Mg2Pb3S3Se2 (R-3m, #166), +2% biaxial strain in the (10-10) plane
functional: HISS
computed electronic band gap: 1.06 eV

NiSn4 (I4/mmm, #139), +2.4% biaxial strain in the (001) plane
functional: PBEsol
remark: without LO-TO splitting
highest Γ-point phonon frequency: 165 cm-1

In2TiH6 (C2/m, #12)
functional: r²SCAN+rVV10
ρ_calc: 4.995 g/cm3
average nearest-neighbor distance: 1.880 angstrom
a-axis lattice constant: 6.029 angstrom
b: 6.879 angstrom
c lattice constant: 4.981 angstrom
β angle of the conventional unit cell: 114.1 deg

TiP2O6F2 (P-3)
functional: HSE06+D3
a-axis lattice constant: 5.131 angstrom
ρ_calc: 2.823 g/cm3
average nearest-neighbor distance: 1.548 angstrom